{"formula": "tetragonal rutile tin dioxide", "case": "C_O, charge -1, spin 1/2, about C2v symmetry, nucleus: Sn with 6 O at 2.03 to 2.07 Å, 4.85 Å from the atom with the most spin, mean of 4 alike", "xc": "hybrid DFT (HSE06)", "remark": "rough, as it's sensitive to the k-mesh; the isotropic part lacks core polarization", "principal ¹¹⁹Sn hyperfine value (smallest in size) [MHz]": -22.4, "principal ¹¹⁹Sn hyperfine value (middle in size) [MHz]": -22.6, "principal ¹¹⁹Sn hyperfine value (largest in size) [MHz]": -27.2}
{"formula": "silicon-I", "case": "(Sn_Si–C_i) defect complex, charge -1, spin 1/2, about Cs symmetry, nucleus: Sn with 4 Si at 2.55 to 2.63 Å, part of the defect, 3.24 Å from the atom with the most spin", "xc": "hybrid DFT (HSE06)", "remark": "probably depends on the cell's size; the isotropic part lacks core polarization", "principal ¹¹⁹Sn hyperfine value (smallest in size) [MHz]": -478, "principal ¹¹⁹Sn hyperfine value (middle in size) [MHz]": -534, "principal ¹¹⁹Sn hyperfine value (largest in size) [MHz]": -568}